DFT results

CoNiSi4 [Fd-3m, #227] by DFT-PBE -> average DOS within approximately ±0.4 eV of the Fermi level 0.202 states/eV per atom, relative energy vs. R-3m ordering -0.008 meV per atom
In8IrLa2 [P4/mmm, #123], (001) biaxial strain, ε = +1.2% by DFT-PBEsol -> average DOS within approximately ±0.4 eV of the Fermi level 0.412 states/eV per atom, E_strained − E_unstrained 2.487 meV per atom, average in-plane normal stress (+ tensile, − compressive) 1.537 GPa